We ran DFT (r2SCAN) on Hf₉In₂Ga (space group P4/mmm) and found that its width of hyperbolic range is 0.00 eV and its mean interband ε2 from 800 to 2500 nm is 49.

We ran r2SCAN+rVV10 on tritin tetroxide (Sn₃O₄) (space group P2₁/c) and found that its hole mass (along b) is 1.2 m_e, its hole mass (at 32° from a) is 1.7 m_e and its hole mass (at 32° from the normal to the ab plane) is 2.1 m_e.

We ran DFT (r2SCAN) on Sc₃ZrSn₂ (space group Cmmm) and found that its volume is 22.9 Å³/atom.

We ran DFT (r2SCAN) on ScPt₅Zn₄ (space group P4/mmm) and found that its reflectance (450 nm) is 53 %, its reflectance (550 nm) is 57 %, its reflectance (633 nm) is 64 % and its reflectance (650 nm) is 64 %.